Calculated properties

Calculations on the (410) surface of RaPdSi (space group P213) with DFT (PBEsol) yield a surface energy σ of 0.9 J m-2. With r2SCAN, for its lowest face, we obtain for Al2AgO4 (space group P2_1/m) a surface energy of 0.30 J m-2 and an ionization potential of the surface of 6.22 eV. With r2SCAN+rVV10, we obtain for ordered Cs0.5K0.5Sc4TiB8O2 (space group P2/m) a formation energy of -1.4 eV/atom. Calculations on the (100) IrGd5Sb4 surface (space group I4/m) with r2SCAN+rVV10 yield a surface energy σ of 1.0 J m-2. Calculations on layered perovskite TiSr2O4 with HSE06 hybrid DFT (remark: or more) yield a maximum eigenvalue of the electron effective mass tensor at the HSE06 level of 50 m_e. Calculations on Mo2V2O11 (space group P2_1/c) with r2SCAN meta-GGA yield a magnetization M of 0.0 μB/atom. With r2SCAN meta-GGA, we obtain for CrW (space group Pm-3m) a formation energy of 0.1 eV/atom. With G0W0@r2SCAN, we obtain for SnZnP2 (space group P-4m2) an offset of the lowest direct bandgap above the fundamental bandgap in one-shot GW before excitonic corrections of 0.02 eV. With DFT (PBEsol), we obtain for Hf2GaB2Bi (space group Imm2) a bulk modulus B_0 of 119 GPa. With r2SCAN+rVV10, we obtain for BiPS4 (space group Ibca) an energy of the self-trapped hole level above the valence band maximum of 1.02 eV and an energy gain upon hole self-trapping of 0.22 eV. With r2SCAN meta-GGA, we obtain for Ga4C3 (space group R-3m) a magnetization M of 0.0 μB/atom. Calculations on TiMnO4 (space group Cmmm) with r2SCAN meta-GGA yield a bulk modulus B_0 of 244 GPa.